{"compound": "4H-silicon carbide", "system": "F_C–F_i complex, 4H polytype, charge +1, spin 1/2, on the quasi-cubic site of C, about C1 symmetry, nucleus: Si with 1 F at 1.82 Å and 3 C at 1.83 to 1.86 Å, with the most spin", "method": "DD-PBE0 on HSE06 geometries", "remark": "probably depends on the cell's size; the isotropic part lacks core polarization", "²⁹Si isotropic hyperfine coupling constant [MHz]": -38.4, "b(²⁹Si) (A∥ = a + 2b) [MHz]": -17.3}
{"compound": "diamond cubic silicon", "system": "N_Si–Zn_Si complex, charge 0, spin 1/2, about Cs symmetry, nucleus: Si with 4 Si at 2.36 to 2.37 Å, 3.85 Å from the atom with the most spin, mean of 2 alike", "method": "HSE06 hybrid DFT", "remark": "the isotropic part lacks core polarization", "²⁹Si isotropic hyperfine coupling constant [MHz]": -6.67, "b(²⁹Si) (A∥ = a + 2b) [MHz]": -2.71}
{"compound": "low quartz (silicon dioxide)", "system": "Al_Si–As_Si complex, charge -1, spin 1/2, about C1 symmetry, nucleus: Si with 4 O at 1.61 to 1.62 Å, 3.12 Å from the atom with the most spin", "method": "r2SCAN on HSE06 geometries", "remark": "this charge is never the stable one; the isotropic part lacks core polarization", "²⁹Si isotropic hyperfine coupling constant [MHz]": 3.86, "b(²⁹Si) (A∥ = a + 2b) [MHz]": -1.61}
{"compound": "beta-Si3N4", "space_group": "P63/m", "system": "interstitial N, charge +2, spin 1/2, about Cs symmetry, nucleus: Si with 4 N at 1.67 to 1.94 Å, 2.68 Å from the atom with the most spin", "method": "r2SCAN on HSE06 geometries", "remark": "the isotropic part lacks core polarization", "²⁹Si isotropic hyperfine coupling constant [MHz]": -46.2, "b(²⁹Si) (A∥ = a + 2b) [MHz]": -7.29}